DFT results

Q: What does r2SCAN+U give for CrVO4-type titanium(III) phosphate?
A: The bulk over shear modulus is 1.60, the longitudinal sound speed is 7.45 km/s, the transverse sound speed is 4.35 km/s, the mean sound speed is 4.83 km/s, the Debye temperature is 641 K and the minimum lattice thermal conductivity is 1.8 W/(m K).

Q: What does r²SCAN give for Zr₄ZnN₂S (P6̄m2, hexagonal) (remark: metallic, and in good metals electrons carry most of the heat)?
A: The bulk over shear modulus is 1.71, the longitudinal sound speed is 6.51 km/s, the transverse sound speed is 3.73 km/s, the mean sound speed is 4.15 km/s, the Debye temperature is 495 K and the minimum lattice thermal conductivity is 1.2 W/(m K).

Task: estimate the r2SCAN+rVV10 result for V₇Se₁₂ (C2/m, monoclinic) (remark: metallic, and in good metals electrons carry most of the heat).
Answer: bulk over shear modulus 1.63, longitudinal sound speed 3.89 km/s, transverse sound speed 2.26 km/s, mean sound speed 2.51 km/s, Debye temperature 276 K and minimum lattice thermal conductivity 0.64 W/(m K)

Task: estimate the r²SCAN result for Na2UF8 (I4/mmm).
Answer: bulk over shear modulus 2.31, longitudinal sound speed 3.12 km/s, transverse sound speed 1.63 km/s, mean sound speed 1.83 km/s, Debye temperature 224 K and minimum lattice thermal conductivity 0.60 W/(m K)

Q: What does r²SCAN give for AlFe₆V (P4/mmm, tetragonal) (remark: metallic, and in good metals electrons carry most of the heat)?
A: The bulk over shear modulus is 1.89, the longitudinal sound speed is 6.11 km/s, the transverse sound speed is 3.40 km/s, the mean sound speed is 3.79 km/s, the Debye temperature is 491 K and the minimum lattice thermal conductivity is 1.4 W/(m K).

Q: What does r²SCAN give for SnSr₂Ge₂ (P4/mbm, tetragonal) (remark: metallic, and in good metals electrons carry most of the heat)?
A: The bulk over shear modulus is 1.58, the longitudinal sound speed is 3.90 km/s, the transverse sound speed is 2.29 km/s, the mean sound speed is 2.54 km/s, the Debye temperature is 249 K and the minimum lattice thermal conductivity is 0.51 W/(m K).

Task: estimate the r²SCAN result for CrMo₅V₄ (P4/mmm, tetragonal) (remark: metallic, and in good metals electrons carry most of the heat).
Answer: bulk over shear modulus 3.05, longitudinal sound speed 6.39 km/s, transverse sound speed 3.05 km/s, mean sound speed 3.43 km/s, Debye temperature 423 K and minimum lattice thermal conductivity 1.2 W/(m K)

Q: What does r²SCAN give for SZO (SrZrO₃) (P4/mbm, tetragonal)?
A: The bulk over shear modulus is 1.61, the longitudinal sound speed is 7.30 km/s, the transverse sound speed is 4.26 km/s, the mean sound speed is 4.72 km/s, the Debye temperature is 584 K and the minimum lattice thermal conductivity is 1.5 W/(m K).